Simulation summary

Crystal, System, Method, Remark, Energy relative to AcB CaB stacking [meV per unit cell], Interlayer spacing between the facing atomic planes [Å]
bilayer of PtSSe (S-Pt-Se from the bottom) on PtSSe (Se-Pt-S from the bottom) in AcB BcA stacking, "registry given bottom first, anions in caps", optB86b-vdW, not checked against measurements; sensitive to the choice of valence shells, 127.74, 3.610
bilayer of BiTeBr (Te-Bi-Br from the bottom) on BiTeBr (Br-Bi-Te from the bottom) midway between AcB CaB and AcB AbC stacking, "registry given bottom first, anions in caps", rev-vdW-DF2, not checked against measurements; sensitive to the choice of valence shells, 26.43, 3.287